DFT results

AgSnTe2 [I41/amd] was studied in r²SCAN, where its formation energy equals -0.2 eV/atom.

Si3BN5 [C2/m] was studied in r²SCAN, where its formation energy equals -1.2 eV/atom.

Within r²SCAN, GdCoSi [No. 129] is found to have a formation energy of -0.7 eV/atom.

barium monoferrite [No. 97] was studied in GGA-PBE, where its formation energy equals -1.7 eV/atom.